Computed values

1. Nb5IrB4 in No. 59, element: Ir: r²SCAN γ (most stable face and termination) 2.80 J/m2, WF of the most easily formed facet in its most stable termination 4.63 eV, iridium share of the lowest-energy facet viewed down the surface normal 76 %
2. La4AlN3 in I4mm: r²SCAN γ (most stable face and termination) 0.74 J/m2
3. CsRh4ZnAs3 in No. 123: r²SCAN+rVV10 γ (most stable face and termination) 0.47 J/m2, WF of the most easily formed facet in its most stable termination 1.26 eV
4. Ba10La2Cu3O6N6 in No. 71: r²SCAN γ (most stable face and termination) 0.37 J/m2
5. BaPtSi in No. 109: r²SCAN γ (most stable face and termination) 0.57 J/m2
6. Ba4Zr27InPb4 in No. 35: r²SCAN γ (most stable face and termination) 0.23 J/m2, WF of the most easily formed facet in its most stable termination 2.46 eV
7. NaSc4As2Te3 in P63/mmc: r²SCAN γ (most stable face and termination) 0.51 J/m2, WF of the most easily formed facet in its most stable termination 1.61 eV
8. CsTh6Al7Sn2Si9 in No. 187: r²SCAN γ (most stable face and termination) 0.32 J/m2, WF of the most easily formed facet in its most stable termination 1.44 eV
9. Ac2C2N in No. 12: r²SCAN+rVV10 γ (most stable face and termination) 0.73 J/m2, WF of the most easily formed facet in its most stable termination 1.98 eV
10. Ti6C5O in P4/mmm: r²SCAN γ (most stable face and termination) 1.68 J/m2, WF of the most easily formed facet in its most stable termination 1.92 eV
11. SrY11Zn2S10 in No. 12: r²SCAN γ (most stable face and termination) 1.04 J/m2
12. Ba4Ti6O13N in No. 42: r²SCAN γ (most stable face and termination) 0.43 J/m2, WF of the most easily formed facet in its most stable termination 0.79 eV
13. CsBa4Ge5 in No. 63: r²SCAN+rVV10 γ (most stable face and termination) 0.16 J/m2, WF of the most easily formed facet in its most stable termination 1.31 eV
14. BaAc2SbTe2 in No. 164: r²SCAN+rVV10 γ (most stable face and termination) 0.54 J/m2, WF of the most easily formed facet in its most stable termination 2.60 eV
15. TiV5W3Ag in P4/nmm: r²SCAN γ (most stable face and termination) 1.13 J/m2, WF of the most easily formed facet in its most stable termination 4.24 eV
16. CaScHf3N5 in No. 12: r²SCAN γ (most stable face and termination) 1.05 J/m2, WF of the most easily formed facet in its most stable termination 1.38 eV